Simulation summary

LAK on r2SCAN geometries predicts that a Zn atom (with a share of the trapped electrons; neighbours O at 1.88 and 2.03 Å; H at 1.76 Å; nearest metal In at 2.68 Å; 1.47 Å from the defect) at an O vacancy holding one H (charge -1; as H on metal; the missing O was bonded to 2 In and 2 Zn; nearest metals Zn at 1.5 Å, In at 2.1 Å, In at 2.2 Å, Zn at 2.4 Å and In at 3.4 Å) in amorphous In-Ga-Zn oxide (In:Ga:Zn = 2:1:1) (remark: such values missed their lab check; a learned potential made the glass; it may ionize in a larger cell; metals trap two of the electrons, and in HSE06 such forms are almost never as stable as charge +1) has a quadrupole coupling C_Q of ⁶⁷Zn of -17.4 MHz and a field-gradient asymmetry η of 0.81. HSE06 on r2SCAN geometries gives a Zn atom (bonded to 4 O at 1.92 to 2.10 Å) in amorphous oxide with a metal composition of In:Ga:Zn = 5:1:3 (defect-free, melt-quenched sample 3) (remark: such values missed their lab check; a learned potential made the glass) a quadrupole coupling C_Q of ⁶⁷Zn of -24.7 MHz. HSE06 on r2SCAN geometries predicts that a Zn atom (bonded to 4 O at 1.94 to 2.08 Å) in amorphous InGaZnO4 (cooled at 270 K/ps) (defect-free, quenched sample 1) (remark: such values missed their lab check; a learned potential made the glass) has a quadrupole coupling C_Q of ⁶⁷Zn of 18.1 MHz. LAK on r2SCAN geometries predicts that a Zn atom (bonded to 5 O at 1.95 to 2.30 Å) in amorphous oxide with a metal composition of In:Ga:Zn = 5:1:6 (defect-free, melt-quenched sample 2) (remark: such values missed their lab check; a learned potential made the glass) has a quadrupole coupling C_Q of ⁶⁷Zn of -14.9 MHz. HSE06 on r2SCAN geometries predicts that a Zn atom (bonded to 4 O at 1.86 to 2.04 Å) in amorphous In-Ga-Zn oxide (In:Ga:Zn = 1:3:6) (defect-free, quenched sample 3) (remark: such values missed their lab check; a learned potential made the glass; the sign means little, as η is near 1) has a quadrupole coupling C_Q of ⁶⁷Zn of 19.8 MHz. r2SCAN gives a Zn atom (bonded to 4 O; 3.54 Å from the defect) at interstitial H (charge -1; as H on metal; nearest metals Zn at 1.6 Å, Zn at 1.6 Å, Zn at 2.6 Å, Zn at 2.8 Å and Zn at 3.5 Å) in amorphous Ga-Zn mixed oxide with a molar Ga-to-Zn ratio of 1:2 (remark: such values missed their lab check; a learned potential made the glass; usually not the lowest form at this charge; includes a lasting rearrangement of the glass) a quadrupole coupling C_Q of ⁶⁷Zn of -17.6 MHz and a field-gradient asymmetry η of 0.26. r2SCAN predicts that a Zn atom (bonded to 4 O at 1.93 to 2.06 Å) (the higher in coupling of 2 such) in amorphous Ga-Zn mixed oxide with a molar Ga-to-Zn ratio of 1:5 (defect-free, melt-quenched sample 1) (remark: such values missed their lab check; a learned potential made the glass) has a quadrupole coupling C_Q of ⁶⁷Zn of 20.8 MHz and a field-gradient asymmetry η of 0.65. LAK on r2SCAN geometries predicts that a Zn atom (bonded to 4 O at 1.90 to 2.07 Å) in amorphous Ga-Zn mixed oxide with a molar Ga-to-Zn ratio of 1:1 (defect-free, melt-quenched sample 1) (remark: such values missed their lab check; a learned potential made the glass) has a quadrupole coupling C_Q of ⁶⁷Zn of -25.2 MHz.